Simulation summary

| crystal | system | theory | remark | result |
|---|---|---|---|---|
| As + Mo system (two neutral atoms in free space) | lowest state found, referenced to the free atoms | scalar-relativistic Hartree-Fock | not checked against measurements | pair potential V(r) at r = 2.2 Å 0.447 eV |
| Se + Y system (two neutral atoms in free space) | lowest state found, referenced to the free atoms | scalar-relativistic Hartree-Fock | not checked against measurements | pair potential V(r) at r = 2.2 Å -2.375 eV |
| Si + Ga system (two neutral atoms in free space) | lowest state found, referenced to the free atoms | scalar-relativistic Hartree-Fock | not checked against measurements | pair potential V(r) at r = 0.5 Å 856.4 eV; pair potential V(r) at r = 0.6 Å 501.3 eV; pair potential V(r) at r = 0.7 Å 286.7 eV; pair potential V(r) at r = 0.8 Å 167.8 eV; pair potential V(r) at r = 0.9 Å 103.2 eV; pair potential V(r) at r = 1 Å 66.70 eV |
| B + Xe system (two neutral atoms in free space) | lowest state found, referenced to the free atoms | scalar-relativistic ωB97M-V | not checked against measurements | pair potential V(r) at r = 1.6 Å 6.866 eV; pair potential V(r) at r = 1.8 Å 3.415 eV; pair potential V(r) at r = 2 Å 1.777 eV; pair potential V(r) at r = 2.2 Å 0.940 eV; pair potential V(r) at r = 2.4 Å 0.486 eV; pair potential V(r) at r = 2.6 Å 0.234 eV |
| Hg + Bi system (two neutral atoms in free space) | lowest state found, referenced to the free atoms | scalar-relativistic CCSD(T) | not checked against measurements; lacks spin-orbit coupling, which matters here | pair potential V(r) at r = 2 Å 6.275 eV; pair potential V(r) at r = 2.2 Å 2.764 eV; pair potential V(r) at r = 2.4 Å 1.359 eV; pair potential V(r) at r = 2.6 Å 0.587 eV; pair potential V(r) at r = 2.8 Å 0.228 eV; pair potential V(r) at r = 3 Å 0.072 eV |
| isolated neutral Hg–Hg atom pair | lowest state found, referenced to the free atoms | scalar-relativistic PBE0 | not checked against measurements | pair potential V(r) at r = 1 Å 396.2 eV; pair potential V(r) at r = 1.1 Å 257.3 eV; pair potential V(r) at r = 1.2 Å 168.6 eV; pair potential V(r) at r = 1.3 Å 112.1 eV; pair potential V(r) at r = 1.4 Å 75.44 eV; pair potential V(r) at r = 1.5 Å 50.37 eV |
| K + Tl system (two neutral atoms in free space) | lowest state found, referenced to the free atoms | scalar-relativistic r²SCAN | not checked against measurements | pair potential V(r) at r = 0.7 Å 718.9 eV; pair potential V(r) at r = 0.8 Å 435.1 eV; pair potential V(r) at r = 0.9 Å 273.8 eV |
| Ti + Lu system (two neutral atoms in free space) | lowest state found, referenced to the free atoms | scalar-relativistic CCSD(T) | not checked against measurements; less sure, as one determinant describes the pair poorly | pair potential V(r) at r = 2 Å 1.016 eV |